Calculated properties

Formula  Symmetry  System  expt.  Theory  Remark  Work function [eV]
orthorhombic PtPdSi₂  Pmn2₁  (010) surface plane, 11.1 Å thick film  -  vdW-DF  -  4.9
monoclinic PtPdTe₄  C2/m  (010) surface plane, 8.1 Å thick film  -  PBEsol  -  4.8
tetragonal Hf₂Ga  I4/mcm  (101) surface plane, 6.2 Å thick film  -  PBEsol  -  3.9
AgCu2Sn  P-6m2  (11-20) surface, 6.1 Å film  -  LDA  doubtful: the cells may differ in a second way, such as a distortion that only some of them made, so their differences needn't come from the stated change  4.7
AlN  -  (001) slab, about 8 Å thick, with indium in place of the outermost aluminum  -  revPBE  doubtful  1.6
orthorhombic CoNiSi₂  Pmn2₁  (010) surface plane, 15.6 Å thick film  -  PBE  -  4.9
Nb₂AlC MAX phase  -  (101̄0) surface plane, 10.7 Å thick film  -  PBEsol  -  4.1
hexagonal HfLiGa  P6̄m2  (112̄0) surface plane, 11.0 Å thick film  -  r²SCAN  -  4.0
NaCl-type LaSe  -  (001) surface plane, 9.2 Å thick film  -  BLYP  -  1.8
2H-Ag  -  (0001) surface plane, 11.8 Å thick film  Ag (fcc, Fm-3m): work function 4.26 eV  r²SCAN  -  4.4
L10 NiCu  P4/mmm  (110) surface, 7.0 Å film  -  LDA  -  5.2
orthorhombic AuCuSb  Pmm2  (010) surface plane, 6.3 Å thick film  -  r²SCAN  -  4.7
trigonal Te  P3121  (0001) surface, 8.0 Å film  Te (P3121): work function 5 eV (photoelectric)  LAK  -  4.9
C  -  P on a lattice site (P_C) in a sheet, 12.5% P doping  -  PBE+D3  doubtful  4.4
NbW2Mo  Cmm2  (010) surface, 9.0 Å film  -  PBEsol  -  4.7
monoclinic Nb₂As₃P  Cm  (010) surface plane, 6.7 Å thick film  -  optB86b-vdW  -  4.7
orthorhombic MnCoP  Pnma  (010) surface plane, 6.8 Å thick film  -  LDA  -  4.6
ZnGa₂S₄  -  Cu-on-Zn substitution (Cu_Zn) in a sheet, 1 in every 4 substituted  -  PBEsol  -  4.8
orthorhombic WMoO₄  Cmmm  (100) surface plane, 13.9 Å thick film  -  PBEsol  -  5.5
NbMoB4  P6/mmm  (11-20) surface, 4.6 Å film  -  PBE  -  5.2
tetragonal SrSnP  P4/nmm  (100) surface plane, 6.5 Å thick film  -  PBEsol  -  3.3
orthorhombic TiMoCo  Ima2  (010) surface plane, 11.7 Å thick film  -  PBEsol  -  3.8
Co  Fm-3m  (001) surface, 3.5 Å film  Co (fcc, Fm-3m): work function 5 eV  PBE  -  4.6
VCoSi  -  (110) film, about 12 Å thick (on the ordered crystal's own axes), with Ti for the outermost Si  -  r²SCAN  doubtful  4.2